Computed values

[r2SCAN] BaSrGe2 (Pmc21): unscreened plasma energy of free electrons = 1.85 eV, least unscreened plasma energy over polarisations = 1.37 eV, lowest plasmon = 11.12 eV, sunlight absorbed by an opaque piece = 60 %, daylight through a 10 nm film = 29 %, width of hyperbolic range = 0.00 eV
[r2SCAN] GaRh5Ta4 (Pmmm, No. 47): unscreened plasma energy of free electrons = 5.56 eV, least unscreened plasma energy over polarisations = 3.11 eV, lowest plasmon = 10.40 eV, sunlight absorbed by an opaque piece = 38 %, daylight through a 10 nm film = 19 %, width of hyperbolic range = 0.00 eV
[r2SCAN] Ti4AgIn3 (I4/mmm): unscreened plasma energy of free electrons = 2.69 eV, least unscreened plasma energy over polarisations = 1.50 eV, lowest plasmon = 13.32 eV, sunlight absorbed by an opaque piece = 46 %, daylight through a 10 nm film = 26 %, width of hyperbolic range = 0.00 eV
[r²SCAN+rVV10] BiAgTlBr6 (P-31c, No. 163): unscreened plasma energy of free electrons = 1.50 eV, least unscreened plasma energy over polarisations = 1.42 eV, lowest plasmon = 1.00 eV, interband onset = 0.36 eV, width of clear window above plasmon = 0.00 eV, sunlight absorbed by an opaque piece = 82 %
[r2SCAN] Al12V (Im-3, No. 204): unscreened plasma energy of free electrons = 4.19 eV, lowest plasmon = 16.41 eV, plasmonic quality −ε1/ε2 at 633 nm = 0.47, sunlight absorbed by an opaque piece = 26 %, daylight through a 10 nm film = 8 %, mean interband ε2 from 800 to 2500 nm = 84
[r2SCAN] ordered Ta2Ga0.5Al0.5 (P4/mcc, No. 124): unscreened plasma energy of free electrons = 3.71 eV, least unscreened plasma energy over polarisations = 3.00 eV, lowest plasmon = 20.00 eV, sunlight absorbed by an opaque piece = 45 %, daylight through a 10 nm film = 19 %, width of hyperbolic range = 0.00 eV
[r²SCAN+rVV10] LaAuSe (P4/nmm): unscreened plasma energy of free electrons = 1.56 eV, least unscreened plasma energy over polarisations = 0.90 eV, lowest plasmon = 10.91 eV, sunlight absorbed by an opaque piece = 59 %, daylight through a 10 nm film = 56 %, width of hyperbolic range = 0.00 eV
[r2SCAN] Al7NiLa2 (I4_1md, No. 109): unscreened plasma energy of free electrons = 3.16 eV, least unscreened plasma energy over polarisations = 2.72 eV, lowest plasmon = 13.73 eV, plasmonic quality −ε1/ε2 at 633 nm = 0.11, sunlight absorbed by an opaque piece = 39 %, daylight through a 10 nm film = 20 %
[r2SCAN] Zn3Cu2 (Imma, No. 74): unscreened plasma energy of free electrons = 7.40 eV, least unscreened plasma energy over polarisations = 6.37 eV, lowest plasmon = 12.67 eV, plasmonic quality −ε1/ε2 at 633 nm = 1.9, sunlight absorbed by an opaque piece = 21 %, daylight through a 10 nm film = 30 %
[r2SCAN] Ni6MnHf (P4/mmm, No. 123): unscreened plasma energy of free electrons = 3.63 eV, least unscreened plasma energy over polarisations = 2.55 eV, lowest plasmon = 15.11 eV, sunlight absorbed by an opaque piece = 40 %, daylight through a 10 nm film = 14 %, width of hyperbolic range = 0.00 eV
[r2SCAN] Ni2La (I4_1/amd, No. 141): unscreened plasma energy of free electrons = 2.96 eV, least unscreened plasma energy over polarisations = 2.17 eV, lowest plasmon = 9.70 eV, sunlight absorbed by an opaque piece = 42 %, daylight through a 10 nm film = 17 %, width of hyperbolic range = 0.00 eV
[r2SCAN] Sc2MgPt4Ga (P4/mmm): unscreened plasma energy of free electrons = 6.07 eV, least unscreened plasma energy over polarisations = 2.28 eV, lowest plasmon = 12.38 eV, plasmonic quality −ε1/ε2 at 633 nm = 0.60, sunlight absorbed by an opaque piece = 33 %, daylight through a 10 nm film = 36 %
[r2SCAN] Sr2Cu4Zn5 (C2/m): unscreened plasma energy of free electrons = 4.20 eV, least unscreened plasma energy over polarisations = 3.50 eV, lowest plasmon = 10.75 eV, plasmonic quality −ε1/ε2 at 633 nm = 1.3, sunlight absorbed by an opaque piece = 26 %, daylight through a 10 nm film = 35 %
[r2SCAN] La4Cu3Zn (Pmm2): unscreened plasma energy of free electrons = 3.23 eV, least unscreened plasma energy over polarisations = 2.90 eV, lowest plasmon = 6.64 eV, plasmonic quality −ε1/ε2 at 633 nm = 0.51, sunlight absorbed by an opaque piece = 37 %, daylight through a 10 nm film = 28 %
[r2SCAN] Pt3La2As (Fmmm, No. 69): unscreened plasma energy of free electrons = 1.93 eV, least unscreened plasma energy over polarisations = 1.83 eV, lowest plasmon = 12.71 eV, sunlight absorbed by an opaque piece = 47 %, daylight through a 10 nm film = 28 %, width of hyperbolic range = 0.00 eV
[r2SCAN] CuMoZr2 (Fm-3m, No. 225): unscreened plasma energy of free electrons = 4.70 eV, lowest plasmon = 13.00 eV, plasmonic quality −ε1/ε2 at 633 nm = 0.40, sunlight absorbed by an opaque piece = 37 %, daylight through a 10 nm film = 24 %, mean interband ε2 from 800 to 2500 nm = 53
[r2SCAN] Al2Zn3Pd2 (C2/m, No. 12): unscreened plasma energy of free electrons = 6.02 eV, least unscreened plasma energy over polarisations = 4.83 eV, lowest plasmon = 15.93 eV, plasmonic quality −ε1/ε2 at 633 nm = 0.27, sunlight absorbed by an opaque piece = 36 %, daylight through a 10 nm film = 22 %
[r2SCAN] GaTa3B2 (P6_3/mmc, No. 194): unscreened plasma energy of free electrons = 3.37 eV, least unscreened plasma energy over polarisations = 3.27 eV, lowest plasmon = 20.91 eV, sunlight absorbed by an opaque piece = 47 %, daylight through a 10 nm film = 23 %, width of hyperbolic range = 0.00 eV
[r2SCAN] Y5Ni2Si (I4/mcm): unscreened plasma energy of free electrons = 2.05 eV, least unscreened plasma energy over polarisations = 1.99 eV, lowest plasmon = 13.51 eV, plasmonic quality −ε1/ε2 at 633 nm = 0.19, sunlight absorbed by an opaque piece = 43 %, daylight through a 10 nm film = 30 %
[r2SCAN] HfTi2Ag (P4/mmm): unscreened plasma energy of free electrons = 2.32 eV, lowest plasmon = 11.35 eV, plasmonic quality −ε1/ε2 at 633 nm = 0.34, sunlight absorbed by an opaque piece = 39 %, daylight through a 10 nm film = 23 %, width of hyperbolic range = 0.00 eV
[r²SCAN+rVV10] IrLa4S3 (Cmmm, No. 65): unscreened plasma energy of free electrons = 2.73 eV, least unscreened plasma energy over polarisations = 2.18 eV, lowest plasmon = 11.92 eV, sunlight absorbed by an opaque piece = 62 %, daylight through a 10 nm film = 66 %, width of hyperbolic range = 0.00 eV
[r2SCAN] ordered Pd2Sb0.5P0.5 (Cmc2_1, No. 36): unscreened plasma energy of free electrons = 3.77 eV, least unscreened plasma energy over polarisations = 3.54 eV, lowest plasmon = 17.28 eV, plasmonic quality −ε1/ε2 at 633 nm = 0.20, sunlight absorbed by an opaque piece = 40 %, daylight through a 10 nm film = 25 %
[r2SCAN] Ti5C4N (R-3m, No. 166): unscreened plasma energy of free electrons = 4.20 eV, least unscreened plasma energy over polarisations = 3.67 eV, lowest plasmon = 12.16 eV, sunlight absorbed by an opaque piece = 52 %, daylight through a 10 nm film = 25 %, width of hyperbolic range = 0.00 eV
[r2SCAN] Zr5S8 (C2/m, No. 12): unscreened plasma energy of free electrons = 2.56 eV, least unscreened plasma energy over polarisations = 1.18 eV, lowest plasmon = 19.69 eV, sunlight absorbed by an opaque piece = 65 %, daylight through a 10 nm film = 70 %, width of hyperbolic range = 0.12 eV
[r2SCAN] Au2La (I4_1/amd, No. 141): unscreened plasma energy of free electrons = 3.79 eV, least unscreened plasma energy over polarisations = 3.43 eV, lowest plasmon = 11.08 eV, plasmonic quality −ε1/ε2 at 633 nm = 0.20, sunlight absorbed by an opaque piece = 42 %, daylight through a 10 nm film = 35 %
[r2SCAN] Sc6Ir5Ga (Immm): unscreened plasma energy of free electrons = 2.69 eV, least unscreened plasma energy over polarisations = 2.59 eV, lowest plasmon = 13.06 eV, plasmonic quality −ε1/ε2 at 633 nm = 0.69, sunlight absorbed by an opaque piece = 38 %, daylight through a 10 nm film = 43 %
[r2SCAN] Ti6Al2O (P-3m1): unscreened plasma energy of free electrons = 1.48 eV, least unscreened plasma energy over polarisations = 1.25 eV, lowest plasmon = 15.95 eV, sunlight absorbed by an opaque piece = 44 %, daylight through a 10 nm film = 25 %, width of hyperbolic range = 0.00 eV
[r2SCAN] Lu6FeSb2 (P-62m): unscreened plasma energy of free electrons = 1.98 eV, least unscreened plasma energy over polarisations = 1.90 eV, lowest plasmon = 14.87 eV, sunlight absorbed by an opaque piece = 51 %, daylight through a 10 nm film = 35 %, width of hyperbolic range = 0.00 eV
[r2SCAN] BiPd3 (Pmmn, No. 59): unscreened plasma energy of free electrons = 4.71 eV, least unscreened plasma energy over polarisations = 3.71 eV, plasmonic quality −ε1/ε2 at 633 nm = 0.27, sunlight absorbed by an opaque piece = 37 %, daylight through a 10 nm film = 24 %, width of hyperbolic range = 0.00 eV
[r2SCAN] PtRh2Ca6 (Immm, No. 71): unscreened plasma energy of free electrons = 2.37 eV, lowest plasmon = 9.34 eV, plasmonic quality −ε1/ε2 at 633 nm = 0.16, sunlight absorbed by an opaque piece = 45 %, daylight through a 10 nm film = 35 %, width of hyperbolic range = 0.00 eV
[r2SCAN] GaGe2Si (I-42d, No. 122): unscreened plasma energy of free electrons = 4.70 eV, least unscreened plasma energy over polarisations = 4.53 eV, lowest plasmon = 15.96 eV, sunlight absorbed by an opaque piece = 50 %, daylight through a 10 nm film = 70 %, width of hyperbolic range = 0.00 eV
[r2SCAN] BaZnSi (P63/mmc): unscreened plasma energy of free electrons = 2.12 eV, least unscreened plasma energy over polarisations = 1.30 eV, lowest plasmon = 10.73 eV, sunlight absorbed by an opaque piece = 60 %, daylight through a 10 nm film = 44 %, width of hyperbolic range = 0.00 eV